Simulation summary

Formula; Space group; Theory; Result
B2GeNi6; Immm, #71; r2SCAN; ρλ product along the least favorable axis 15.5 ×10⁻¹⁶ Ω m²
Ba2In3Mg4Sn; P-4m2, #115; r2SCAN; "Im ε_inter at ħω = 0.5 eV 66; Im ε_inter at ħω = 0.75 eV 33; Im ε_inter at ħω = 1 eV 22; Im ε_inter at ħω = 1.25 eV 13; Im ε_inter at ħω = 1.5 eV 11; Im ε_inter at ħω = 2 eV 15"